Simulation summary

C$_{11}$H$_{16}$Cl$_{2}$HgN$_{4}$ [P$\bar{1}$, no. 2] by r²SCAN+rVV10 -> mean Bader basin volume (N) 11.1 Å³, mean Bader basin volume (H) 6.4 Å³, mean Bader basin volume (Hg) 21.9 Å³, mean Bader basin volume (C) 9.7 Å³, mean Bader basin volume (Cl) 31.7 Å³
Ga1 Hf1 Mo1 O6 [P4$_{2}$nm, no. 102] by r²SCAN+U -> mean Bader basin volume (Ga) 7.1 Å³, mean Bader basin volume (Hf) 9.9 Å³, mean Bader basin volume (Mo) 9.4 Å³, mean Bader basin volume (O) 12.4 Å³
Fe1 Ta3 Zr2 [P6$_{3}$/mmc, no. 194] by r2SCAN -> mean Bader basin volume (Zr) 15.9 Å³, mean Bader basin volume (Ta) 20.8 Å³, mean Bader basin volume (Fe) 18.2 Å³
T2-phase Nb$_{5}$GeB$_{2}$ by r2SCAN -> mean Bader basin volume (Nb) 14.7 Å³, mean Bader basin volume (Ge) 19.0 Å³, mean Bader basin volume (B) 11.3 Å³
Mg1 Pt3 Sn4 Sr2 [P$\bar{4}$m2, no. 115] by r2SCAN -> mean Bader basin volume (Sr) 19.6 Å³, mean Bader basin volume (Mg) 7.1 Å³, mean Bader basin volume (Pt) 29.3 Å³, mean Bader basin volume (Sn) 25.9 Å³
Au1 Cu1 F4 [P$\bar{1}$, no. 2] by r2SCAN -> mean Bader basin volume (Cu) 9.7 Å³, mean Bader basin volume (Au) 18.6 Å³, mean Bader basin volume (F) 13.7 Å³
Ag2 La3 Pt7 [R$\bar{3}$m, no. 166] by r2SCAN -> mean Bader basin volume (La) 20.3 Å³, mean Bader basin volume (Pt) 20.3 Å³, mean Bader basin volume (Ag) 17.1 Å³
Ac1 Cs3 Np2 O9 [P$\bar{3}$m1, no. 164] by r²SCAN+U -> mean Bader basin volume (Cs) 29.3 Å³, mean Bader basin volume (Ac) 21.7 Å³, mean Bader basin volume (Np) 14.2 Å³, mean Bader basin volume (O) 14.6 Å³
Al1 Pd3 Y4 [Pmm2, no. 25] by r2SCAN -> mean Bader basin volume (Y) 17.0 Å³, mean Bader basin volume (Pd) 29.7 Å³, mean Bader basin volume (Al) 27.0 Å³
Ga2 Li2 Mg1 Pd2 Zn1 [P$\bar{4}$m2, no. 115] by r2SCAN -> mean Bader basin volume (Li) 3.3 Å³, mean Bader basin volume (Mg) 6.1 Å³, mean Bader basin volume (Pd) 24.6 Å³, mean Bader basin volume (Zn) 15.1 Å³, mean Bader basin volume (Ga) 19.3 Å³
C$_{15}$H$_{14}$O$_{5}$ [P2$_{1}$, no. 4] by r²SCAN+rVV10 -> mean Bader basin volume (C) 9.5 Å³, mean Bader basin volume (H) 6.5 Å³, mean Bader basin volume (O) 15.7 Å³
Tl3Mn2VTe6 [C2/m] by r²SCAN+rVV10 -> mean Bader basin volume (Tl) 29.3 Å³, mean Bader basin volume (Mn) 13.4 Å³, mean Bader basin volume (V) 12.8 Å³, mean Bader basin volume (Te) 35.1 Å³
KCoPO$_{4}$·H$_{2}$O [Pc, no. 7] by r²SCAN+U -> mean Bader basin volume (K) 19.7 Å³, mean Bader basin volume (Co) 9.4 Å³, mean Bader basin volume (H) 1.7 Å³, mean Bader basin volume (P) 2.8 Å³, mean Bader basin volume (O) 15.0 Å³
Mg1 Se2 Zn1 [Pnma, no. 62] by r²SCAN+rVV10 -> mean Bader basin volume (Mg) 7.0 Å³, mean Bader basin volume (Zn) 15.3 Å³, mean Bader basin volume (Se) 41.8 Å³
D023 hafnium trialuminide by r2SCAN -> mean Bader basin volume (Hf) 17.0 Å³, mean Bader basin volume (Al) 16.8 Å³
La2MgPd [P4/mmm] by r2SCAN -> mean Bader basin volume (La) 26.9 Å³, mean Bader basin volume (Mg) 29.0 Å³, mean Bader basin volume (Pd) 29.8 Å³
Al1 Ge3 Ti2 [Amm2, no. 38] by r2SCAN -> mean Bader basin volume (Ti) 10.9 Å³, mean Bader basin volume (Al) 10.8 Å³, mean Bader basin volume (Ge) 20.8 Å³
CaMgAg2 [R-3m] by r2SCAN -> mean Bader basin volume (Ca) 14.9 Å³, mean Bader basin volume (Mg) 9.0 Å³, mean Bader basin volume (Ag) 33.8 Å³
Bi2 Mg2 Y1 [P$\bar{3}$m1, no. 164] by r²SCAN+rVV10 -> mean Bader basin volume (Y) 19.5 Å³, mean Bader basin volume (Mg) 7.9 Å³, mean Bader basin volume (Bi) 53.8 Å³
Ca1 Cu6 Ga3 O21 Sr6 Y2 [Cc, no. 9] by r2SCAN -> mean Bader basin volume (Sr) 16.2 Å³, mean Bader basin volume (Ca) 10.9 Å³, mean Bader basin volume (Y) 11.8 Å³, mean Bader basin volume (Cu) 9.7 Å³, mean Bader basin volume (Ga) 9.7 Å³, mean Bader basin volume (O) 13.4 Å³
Co1 Cr1 P2 [Pmn2$_{1}$, no. 31] by r2SCAN -> mean Bader basin volume (Cr) 9.1 Å³, mean Bader basin volume (Co) 10.1 Å³, mean Bader basin volume (P) 15.1 Å³
K2Po(OH)6 [R-3] by r2SCAN -> mean Bader basin volume (K) 19.5 Å³, mean Bader basin volume (Po) 16.0 Å³, mean Bader basin volume (O) 17.4 Å³, mean Bader basin volume (H) 1.9 Å³
Ca3CdSe4 [P4/mmm] by r²SCAN+rVV10 -> mean Bader basin volume (Ca) 13.6 Å³, mean Bader basin volume (Cd) 18.8 Å³, mean Bader basin volume (Se) 35.2 Å³
Eu1 F6 Fr3 [R$\bar{3}$m, no. 166] by r2SCAN -> mean Bader basin volume (Fr) 41.3 Å³, mean Bader basin volume (Eu) 15.2 Å³, mean Bader basin volume (F) 18.1 Å³
Ga1 Ge1 Pt1 Sc1 [C2/m, no. 12] by r2SCAN -> mean Bader basin volume (Sc) 11.4 Å³, mean Bader basin volume (Pt) 23.2 Å³, mean Bader basin volume (Ga) 16.1 Å³, mean Bader basin volume (Ge) 17.1 Å³
Sb1 Sc3 Te2 [Immm, no. 71] by r²SCAN+rVV10 -> mean Bader basin volume (Sc) 12.4 Å³, mean Bader basin volume (Sb) 38.2 Å³, mean Bader basin volume (Te) 37.8 Å³
N1 Zr3 [R$\bar{3}$c, no. 167] by r2SCAN -> mean Bader basin volume (Zr) 20.2 Å³, mean Bader basin volume (N) 12.3 Å³
Cd1 F8 K5 [I$\bar{4}$, no. 82] by r2SCAN -> mean Bader basin volume (K) 17.9 Å³, mean Bader basin volume (Cd) 13.8 Å³, mean Bader basin volume (F) 14.9 Å³
Cr(HSeO3)(SeO3)·2H2O [Pc] by r²SCAN+U+rVV10 -> mean Bader basin volume (Cr) 7.6 Å³, mean Bader basin volume (H) 1.5 Å³, mean Bader basin volume (Se) 15.7 Å³, mean Bader basin volume (O) 15.3 Å³
ZnIn2S4 [P2/m] by r²SCAN+rVV10 -> mean Bader basin volume (Zn) 13.4 Å³, mean Bader basin volume (In) 16.7 Å³, mean Bader basin volume (S) 28.3 Å³
K3 S6 Tl2 U1 [P$\bar{1}$, no. 2] by r²SCAN+rVV10 -> mean Bader basin volume (K) 21.3 Å³, mean Bader basin volume (Tl) 26.7 Å³, mean Bader basin volume (U) 17.9 Å³, mean Bader basin volume (S) 31.7 Å³
Ni7Rh2Cu [P-1] by r2SCAN -> mean Bader basin volume (Ni) 10.7 Å³, mean Bader basin volume (Rh) 14.4 Å³, mean Bader basin volume (Cu) 10.4 Å³